{"formula": "α-cristobalite SiO₂(101) at a single-silanol coverage of 4.9 groups/nm²", "case": "etch step (*O)2(*S)SiF + HF(g) + H2O(g) → (*O)2SiF2 + *SH + H2O(g) (HF breaking the Si-S back bond, with H2O as the proton's relay; S in place of one of the site's O neighbours), 1.63 nm² cell", "xc": "r2SCAN+rVV10", "E_HOMO (slab, before reaction, vs. vacuum) [eV]": -7.27, "energy of the lowest unoccupied state of the initial slab, referenced to vacuum [eV]": -1.59, "Δμ_⊥ per cell (initial surface → TS, outward positive) [e Å]": 0.16}